DFT results

Calculations on an isolated system of one neutral magnesium atom and one neutral platinum atom (lowest electronic state found, head-on collision, by centre-of-mass energy) with scalar-relativistic Hartree-Fock (remark: not checked against measurements) yield a distance of closest approach at 300 eV of 0.784 Å, a distance of closest approach at 1000 eV of 0.553 Å and a distance of closest approach at 3000 eV of 0.3827 Å.
With scalar-relativistic LDA, we obtain for an isolated system of one neutral fluorine atom and one neutral sodium atom (lowest electronic state found, head-on collision, by centre-of-mass energy) (remark: not checked against measurements) a distance of closest approach at 1000 eV of 0.3053 Å and a distance of closest approach at 3000 eV of 0.1749 Å.
With scalar-relativistic CCSD(T), we obtain for an isolated system of one neutral carbon atom and one neutral lutetium atom (lowest electronic state found, head-on collision, by centre-of-mass energy) (remark: not checked against measurements; less sure, as one determinant describes the pair poorly) a distance of closest approach at 10 eV of 1.246 Å.
Calculations on an isolated system of one neutral chlorine atom and one neutral barium atom (lowest electronic state found, head-on collision, by centre-of-mass energy) with scalar-relativistic PBE0 (remark: not checked against measurements) yield a distance of closest approach at 1 eV of 1.939 Å, a distance of closest approach at 3 eV of 1.866 Å, a distance of closest approach at 10 eV of 1.697 Å, a distance of closest approach at 30 eV of 1.459 Å, a distance of closest approach at 100 eV of 1.151 Å and a distance of closest approach at 300 eV of 0.857 Å.
With scalar-relativistic LDA, we obtain for an isolated system of one neutral fluorine atom and one neutral lanthanum atom (lowest electronic state found, head-on collision, by centre-of-mass energy) (remark: not checked against measurements) a distance of closest approach at 1 eV of 1.414 Å, a distance of closest approach at 3 eV of 1.375 Å, a distance of closest approach at 10 eV of 1.277 Å, a distance of closest approach at 30 eV of 1.125 Å, a distance of closest approach at 100 eV of 0.921 Å and a distance of closest approach at 300 eV of 0.718 Å.
Calculations on an isolated pair of neutral B and Pd atoms (lowest electronic state found, head-on collision, by centre-of-mass energy) with scalar-relativistic r2SCAN (remark: not checked against measurements) yield a distance of closest approach at 1000 eV of 0.3848 Å and a distance of closest approach at 3000 eV of 0.2449 Å.
Calculations on an isolated system of one neutral oxygen atom and one neutral tungsten atom (lowest electronic state found, head-on collision, by centre-of-mass energy) with scalar-relativistic CCSD(T) (remark: not checked against measurements) yield a distance of closest approach at 300 eV of 0.675 Å, a distance of closest approach at 1000 eV of 0.4769 Å and a distance of closest approach at 3000 eV of 0.3248 Å.
Calculations on an isolated system of one neutral yttrium atom and one neutral palladium atom (lowest electronic state found, head-on collision, by centre-of-mass energy) with scalar-relativistic CCSD(T) (remark: not checked against measurements) yield a distance of closest approach at 1000 eV of 0.676 Å and a distance of closest approach at 3000 eV of 0.4783 Å.
With scalar-relativistic CCSD(T), we obtain for an isolated system of one neutral neon atom and one neutral iodine atom (lowest electronic state found, head-on collision, by centre-of-mass energy) (remark: not checked against measurements) a distance of closest approach at 1 eV of 2.235 Å, a distance of closest approach at 3 eV of 1.915 Å, a distance of closest approach at 10 eV of 1.555 Å, a distance of closest approach at 30 eV of 1.255 Å, a distance of closest approach at 100 eV of 0.981 Å and a distance of closest approach at 300 eV of 0.746 Å.
With scalar-relativistic ωB97M-V, we obtain for an isolated system of one neutral germanium atom and one neutral mercury atom (lowest electronic state found, head-on collision, by centre-of-mass energy) (remark: not checked against measurements) a distance of closest approach at 1 eV of 2.081 Å, a distance of closest approach at 3 eV of 1.913 Å, a distance of closest approach at 10 eV of 1.675 Å, a distance of closest approach at 30 eV of 1.433 Å, a distance of closest approach at 100 eV of 1.165 Å and a distance of closest approach at 300 eV of 0.927 Å.
Calculations on an isolated system of one neutral sulfur atom and one neutral indium atom (lowest electronic state found, head-on collision, by centre-of-mass energy) with scalar-relativistic CCSD(T) (remark: not checked against measurements) yield a distance of closest approach at 1 eV of 1.768 Å, a distance of closest approach at 3 eV of 1.695 Å, a distance of closest approach at 10 eV of 1.539 Å, a distance of closest approach at 30 eV of 1.320 Å, a distance of closest approach at 100 eV of 1.037 Å and a distance of closest approach at 300 eV of 0.803 Å.
Calculations on an isolated system of one neutral manganese atom and one neutral cadmium atom (lowest electronic state found, head-on collision, by centre-of-mass energy) with scalar-relativistic CCSD(T) (remark: not checked against measurements) yield a distance of closest approach at 1000 eV of 0.607 Å and a distance of closest approach at 3000 eV of 0.429 Å.
Calculations on an isolated pair of neutral Li and O atoms (lowest electronic state found, head-on collision, by centre-of-mass energy) with scalar-relativistic Hartree-Fock (remark: not checked against measurements) yield a distance of closest approach at 1000 eV of 0.1557 Å and a distance of closest approach at 3000 eV of 0.0749 Å.
Calculations on an isolated pair of neutral Mg and Sn atoms (lowest electronic state found, head-on collision, by centre-of-mass energy) with scalar-relativistic MP2 (remark: not checked against measurements) yield a distance of closest approach at 1 eV of 2.120 Å, a distance of closest approach at 3 eV of 1.928 Å, a distance of closest approach at 10 eV of 1.621 Å, a distance of closest approach at 30 eV of 1.308 Å, a distance of closest approach at 100 eV of 1.010 Å and a distance of closest approach at 1000 eV of 0.523 Å.
With scalar-relativistic CCSD(T), we obtain for an isolated pair of neutral Ca and Sb atoms (lowest electronic state found, head-on collision, by centre-of-mass energy) (remark: not checked against measurements) a distance of closest approach at 1000 eV of 0.606 Å and a distance of closest approach at 3000 eV of 0.413 Å.
With scalar-relativistic PBE0, we obtain for an isolated system of one neutral cobalt atom and one neutral gold atom (lowest electronic state found, head-on collision, by centre-of-mass energy) (remark: not checked against measurements) a distance of closest approach at 1000 eV of 0.654 Å and a distance of closest approach at 3000 eV of 0.4782 Å.